Simulation summary

α-cristobalite SiO2(101) with 4.9 single silanols per nm², C atom (in C7H19HfN2O; bonded to 3 H and N; 3.1 Å above the adsorbate-free surface's top heavy atom) of the adsorbed product of the step O-Hf(NEtMe)3* + MeOH → O-Hf(NEtMe)2(OMe)* + HNEtMe (earlier: Hf(NEtMe)4 binds at O-H and loses NEtMe as HNEtMe), coverage 0.61 per nm² / r2SCAN on r2SCAN+rVV10 geometries (remark: the product may have lower forms) / atoms-in-molecules (AIM) charge on C in the ground state: 0.34 e / atoms-in-molecules (AIM) charge on C with the core vacancy present and its charge counted: -0.76 e / Bader electron gain ΔN of the adsorbate in response to core ionization (overestimates the transferred charge): 0.09
clean Si-Co-Si trilayer-terminated CoSi2(111), C atom (in C4CoO4; bonded to O and Co; C-O 1.14 Å, C-Co 1.79 Å; one of 2 alike) of reacted Co2(CO)8 (split into 2 × C4CoO4 (on Co and Si)), adsorbed at a surface density of 0.91 × 10¹⁴ per cm² / r2SCAN on r2SCAN+rVV10 geometries (remark: other products may be lower) / atoms-in-molecules (AIM) charge on C in the ground state: 1.01 e / atoms-in-molecules (AIM) charge on C with the core vacancy present and its charge counted: 0.38 e / Bader electron gain ΔN of the adsorbate in response to core ionization (overestimates the transferred charge): 0.86 / range of initial-state C 1s core-level shifts among like atoms (max − min): 0.10 eV
ruthenium (0001) bearing a complete H adlayer in the fcc positions, C atom (in CH4, which has no bond to the surface; bonded to 4 H) of reacted AlMe2(OiPr) (split into C4H10AlO (on Ru) and CH4 (with H from the slab, with no bond to the surface)), adsorbed at a surface density of 0.99 × 10¹⁴ per cm² / r2SCAN on r2SCAN+rVV10 geometries (remark: other products may be lower) / atoms-in-molecules (AIM) charge on C in the ground state: -0.07 e
beta-N4Si3, B–C complex (B_Si–C_N), charge +2, on the N site with 3 Si at 1.73 Å, atom: C with 1 N at 1.35 Å and 2 Si at 1.91 to 1.93 Å, part of the defect / r2SCAN / QTAIM atomic charge of C in the ground state: -0.54 e
gaseous tetraethoxohafnium (Hf(OEt)4), C atom (bonded to 3 H and C; one of 4 alike), isolated molecule / r2SCAN on r2SCAN+rVV10 geometries / atoms-in-molecules (AIM) charge on C in the ground state: 0.03 e / atoms-in-molecules (AIM) charge on C with the core vacancy present and its charge counted: -1.13 e / range of initial-state C 1s core-level shifts among like atoms (max − min): 0.08 eV
bare NiSi(010), in the setting Pnma, whose b is the shortest axis, C atom (in C2H5Zn; bonded to 3 H and C) of reacted ZnEt2 (split into C2H5Zn (on Ni and Si) and C2H5 (on Si)), coverage 0.44 per nm² / r2SCAN on r2SCAN+rVV10 geometries (remark: the thin slab distorts; the surface is metastable, as it has a lower form; other products may be lower) / atoms-in-molecules (AIM) charge on C in the ground state: 0.01 e / atoms-in-molecules (AIM) charge on C with the core vacancy present and its charge counted: -1.08 e / Bader electron gain ΔN of the adsorbate in response to core ionization (overestimates the transferred charge): 0.45
bare amorphous InGaZnO4, C atom (bonded to 3 H and C; C-C 1.52 Å) of intact adsorbed SiH3(NiPr2), coverage 0.86 per nm² / r2SCAN on r2SCAN+rVV10 geometries (remark: one small patch, and a learned potential made the glass; partly dissociated, with a bond stretched by over 18%; at best metastable, as a reacted form is lower; a bond of the surface opens) / atoms-in-molecules (AIM) charge on C in the ground state: 0.01 e / atoms-in-molecules (AIM) charge on C with the core vacancy present and its charge counted: -1.11 e / Bader electron gain ΔN of the adsorbate in response to core ionization (overestimates the transferred charge): 0.12
Ir(111) with a quarter monolayer of O adsorbed at fcc hollows in a (2×2) pattern, C atom (bonded to 2 F and C, and to O of the surface) of intact adsorbed hexafluorobutadiene, adsorbed at a surface density of 0.98 × 10¹⁴ per cm² / r2SCAN on r2SCAN+rVV10 geometries (remark: at best metastable, as a reacted form is lower; a bond of the surface opens) / atoms-in-molecules (AIM) charge on C in the ground state: 1.83 e / atoms-in-molecules (AIM) charge on C with the core vacancy present and its charge counted: 0.69 e / Bader electron gain ΔN of the adsorbate in response to core ionization (overestimates the transferred charge): 1.27
clean monoclinic HfO2(-111) surface, C atom (in C3H10NSi; bonded to 3 H and Si; one of 3 alike) of reacted SiMe3(NHSiMe3) (split into C3H9Si (on O) and C3H10NSi (on Hf)), adsorbed at a surface density of 0.76 × 10¹⁴ per cm² / r2SCAN on r2SCAN+rVV10 geometries (remark: other products may be lower) / atoms-in-molecules (AIM) charge on C in the ground state: -0.71 e / atoms-in-molecules (AIM) charge on C with the core vacancy present and its charge counted: -1.36 e / Bader electron gain ΔN of the adsorbate in response to core ionization (overestimates the transferred charge): 0.15 / range of initial-state C 1s core-level shifts among like atoms (max − min): 0.55 eV
bare W(110), C atom (bonded to 3 H and C) of intact adsorbed EtOH, coverage 0.88 per nm² / r2SCAN on r2SCAN+rVV10 geometries / atoms-in-molecules (AIM) charge on C in the ground state: 0.01 e / atoms-in-molecules (AIM) charge on C with the core vacancy present and its charge counted: -1.13 e / Bader electron gain ΔN of the adsorbate in response to core ionization (overestimates the transferred charge): 0.34
bare (100)-oriented silicon surface with asymmetric dimers in a primitive (2×2) pattern, C atom (bonded to 3 H and Si; one of 2 alike) of intact adsorbed SiMe2Cl2, adsorbed at a surface density of 0.85 × 10¹⁴ per cm² / r2SCAN on r2SCAN+rVV10 geometries (remark: at best metastable, as a reacted form is lower) / atoms-in-molecules (AIM) charge on C in the ground state: -0.77 e / atoms-in-molecules (AIM) charge on C with the core vacancy present and its charge counted: -1.47 e / Bader electron gain ΔN of the adsorbate in response to core ionization (overestimates the transferred charge): 0.13
bare Mo(110), C atom (in CH3O; bonded to 3 H and O) of reacted MeOH (split into CH3O (on Mo) and H (on Mo)), coverage 0.89 per nm² / r2SCAN on r2SCAN+rVV10 geometries (remark: other products may be lower) / atoms-in-molecules (AIM) charge on C in the ground state: 0.40 e / atoms-in-molecules (AIM) charge on C with the core vacancy present and its charge counted: -0.64 e / Bader electron gain ΔN of the adsorbate in response to core ionization (overestimates the transferred charge): 0.45
clean monoclinic ZrO2(-111) surface, C atom (in C3H10NSi; bonded to 3 H and Si; one of 3 alike) of reacted SiMe3(NHSiMe3) (split into C3H9Si (on O) and C3H10NSi (on Zr)), adsorbed at a surface density of 0.75 × 10¹⁴ per cm² / r2SCAN on r2SCAN+rVV10 geometries (remark: other products may be lower) / atoms-in-molecules (AIM) charge on C in the ground state: -0.66 e / atoms-in-molecules (AIM) charge on C with the core vacancy present and its charge counted: -1.39 e / Bader electron gain ΔN of the adsorbate in response to core ionization (overestimates the transferred charge): 0.14
a-Al2O3 with OH coverage of 7.2 nm⁻², C atom (in C2H4O; bonded to H, O and C, and to O of the surface) of reacted MeCHO (bonded to the surface, from which H2O came loose), adsorbed at a surface density of 0.90 × 10¹⁴ per cm² / r2SCAN on r2SCAN+rVV10 geometries (remark: one small patch, and a learned potential made the glass; the surface is metastable, as it has a lower form; other products may be lower) / atoms-in-molecules (AIM) charge on C in the ground state: 1.05 e / atoms-in-molecules (AIM) charge on C with the core vacancy present and its charge counted: -0.08 e / Bader electron gain ΔN of the adsorbate in response to core ionization (overestimates the transferred charge): 0.69
4H-CSi, vacancy–H complex (V_C–H_i), 4H polytype, charge -1, on the C site with 4 Si at 1.89 Å, atom: C with 4 Si at 1.85 to 1.90 Å, 2.6 Å from the defect / r2SCAN (remark: the vacancy's electrons may be shared out unevenly) / QTAIM atomic charge of C in the ground state: -2.74 e / defect-induced change in the Bader charge on carbon: -0.01 e
pristine RuAl(110), C atom (bonded to 2 H, C and Al, and to Ru of the surface; C-C 1.53 Å, C-Al 2.01 Å, C-surface Ru 2.52 Å) of intact adsorbed AlEt3, adsorbed at a surface density of 1.00 × 10¹⁴ per cm² / r2SCAN on r2SCAN+rVV10 geometries / atoms-in-molecules (AIM) charge on C in the ground state: -0.64 e / atoms-in-molecules (AIM) charge on C with the core vacancy present and its charge counted: -1.29 e / Bader electron gain ΔN of the adsorbate in response to core ionization (overestimates the transferred charge): 0.58
gaseous bis(cyclopentadienyl)dimethylhafnium (HfCp2Me2), C atom (bonded to H, 2 C and Hf; one of 10 alike), one molecule in free space / r2SCAN on r2SCAN+rVV10 geometries / atoms-in-molecules (AIM) charge on C in the ground state: -0.20 e / atoms-in-molecules (AIM) charge on C with the core vacancy present and its charge counted: -1.28 e / range of initial-state C 1s core-level shifts among like atoms (max − min): 0.11 eV
Si0.5Ge0.5(100) surface with OH bound to the Si atom and H to the Ge atom of each dimer, on alternating sides of the row, C atom (in CH3; bonded to 3 H, and to Si of the surface) of reacted InMe3 (split into C2H6In (on Ge and O) and CH3 (on Si)), adsorbed at a surface density of 0.82 × 10¹⁴ per cm² / r2SCAN on r2SCAN+rVV10 geometries (remark: one random arrangement of the alloy; other products may be lower) / atoms-in-molecules (AIM) charge on C in the ground state: -0.73 e / atoms-in-molecules (AIM) charge on C with the core vacancy present and its charge counted: -1.40 e / Bader electron gain ΔN of the adsorbate in response to core ionization (overestimates the transferred charge): 0.25
hydroxylated wurtzite ZnO(0001) with a bridging OH density of 5.6 × 10¹⁴ cm⁻², C atom (in C2H5S; bonded to 2 H, C and S) of reacted EtSH (split into C2H5S (on Zn) and H (on O)), adsorbed at a surface density of 0.92 × 10¹⁴ per cm² / r2SCAN on r2SCAN+rVV10 geometries (remark: the slab has an unscreened polarization field; other products may be lower) / atoms-in-molecules (AIM) charge on C in the ground state: -0.05 e / atoms-in-molecules (AIM) charge on C with the core vacancy present and its charge counted: -1.07 e / Bader electron gain ΔN of the adsorbate in response to core ionization (overestimates the transferred charge): 0.20
clean Rh(111) surface, C atom (bonded to O and Co; one of 2 alike) of intact adsorbed dicobalt hexacarbonyl tert-butylacetylene, adsorbed at a surface density of 1.01 × 10¹⁴ per cm² / r2SCAN on r2SCAN+rVV10 geometries (remark: at best metastable, as a reacted form is lower) / atoms-in-molecules (AIM) charge on C in the ground state: 1.03 e / atoms-in-molecules (AIM) charge on C with the core vacancy present and its charge counted: 0.38 e / Bader electron gain ΔN of the adsorbate in response to core ionization (overestimates the transferred charge): 0.95
clean Co(0001) surface, C atom (bonded to H and 2 C, and to 2 Co of the surface) of intact adsorbed acetylacetone (enol), adsorbed at a surface density of 1.19 × 10¹⁴ per cm² / r2SCAN on r2SCAN+rVV10 geometries / atoms-in-molecules (AIM) charge on C in the ground state: -0.22 e / atoms-in-molecules (AIM) charge on C with the core vacancy present and its charge counted: -1.19 e / Bader electron gain ΔN of the adsorbate in response to core ionization (overestimates the transferred charge): 0.83
O-terminated TiN(111) (1 ML of O on the sites of the next N layer, with H on one third of the O atoms), C atom (in C4H8O; bonded to 3 H and C) of reacted butanal (turned into C4H9O2 (with OH from the slab, on Ti)), adsorbed at a surface density of 1.08 × 10¹⁴ per cm² / r2SCAN on r2SCAN+rVV10 geometries (remark: an idealized termination; other products may be lower) / atoms-in-molecules (AIM) charge on C in the ground state: -0.04 e
(0001)-oriented hexagonal La2O3 with a hydroxylated surface carrying 10.0 OH sites per nm², C atom (in C2H5S; bonded to 2 H, C and S) of reacted EtSH (split into C2H5S (on La) and H (on O)), adsorbed at a surface density of 0.83 × 10¹⁴ per cm² / r2SCAN on r2SCAN+rVV10 geometries (remark: one of several forms of this termination; the surface is metastable, as it has a lower form; other products may be lower) / atoms-in-molecules (AIM) charge on C in the ground state: -0.03 e